Within r2SCAN+rVV10, Rb3PaNp2Se6 [No. 12] is found to have a Pa 6d contribution to N(EF) in states per eV per Pa atom of 0.45, a Pa 5f contribution to N(EF) in states per eV per Pa atom of 2.26, a Np 6d contribution to N(EF) in states per eV per Np atom of 0.59, a Np 5f contribution to N(EF) in states per eV per Np atom of 0.44 and a Se 4p contribution to N(EF) in states per eV per Se atom of 0.046. CdInAsS [No. 160] was studied in r2SCAN+rVV10, where its energy separation between the two highest valence bands equals 0.00 eV. Within r2SCAN + SOC, C24H20O10S2 [No. 2] is found to have a r2SCAN+SOC band gap of 2.51 eV. Within r2SCAN, Ti4Zn5 [No. 139] is found to have a ΔHf of -0.19 eV atom⁻¹.